Calculated properties

Langmuir–Hinshelwood step MoCl5* + BH2* → MoCl4* + BH2Cl* on Mo(111); optB88-vdW//rev-vdW-DF2 (remark: this method puts whole depositions too far uphill); ΔE_r (each adsorbed species calculated separately) 0.29 eV
elementary step C2H5* + O* → C2H4* + OH* on Ir(111); r²SCAN+rVV10//rev-vdW-DF2 (remark: not checked against measurements); ΔE_r (each adsorbed species calculated separately) -0.09 eV
(0001) surface of 4H-SiC with every top-layer Si atom terminated by a single OH, N atom (in C6H18HfN3; bonded to 2 C and Hf; accepting an H bond from O; one of 3 alike) of the adsorbed product of the step O-H* + Hf(NMe2)4 → O-Hf(NMe2)3* + HNMe2, adsorbate coverage of 1.02 per nm²; PBEsol ΔSCF on r²SCAN+rVV10 geometries (remark: not checked against measurements; an idealized termination; the product may have lower forms); N 1s XPS chemical shift vs. N bonded to 2 C and one Hf in gaseous tetrakis(dimethylamido)hafnium -0.66 eV
HCl/(2×2)-O/Pt(111) with a quarter monolayer of fcc-site O, molecularly adsorbed at 0.94 per nm²; rev-vdW-DF2 (remark: at best metastable, as a reacted form is lower in r2SCAN+rVV10); length of the shortest adsorbate-to-surface Cl-Pt bond 2.74 Å